{"compound": "bare (100) face of TiN", "system": "tris(cyclopentadienyl)lanthanum adsorbed, supercell area of 1.16 nm²", "method": "r2SCAN+rVV10", "shortest distance from the molecule's La to the surface's N [angstrom]": 3.14, "net Bader charge of the adsorbed molecule [e]": -0.12}
{"compound": "bare c-TaN(100) (distorted)", "system": "reaction Hf(NO3)4 → HfN4O12* (with its ring open), supercell area of 1.54 nm²", "method": "r2SCAN+rVV10", "remark": "not checked against measurements; a structure isn't fully relaxed; the ideal slab's distortion is peculiar to this cell", "ΔE_rxn (separated reactants → adsorbed products, surface annealed) [eV]": -9.37}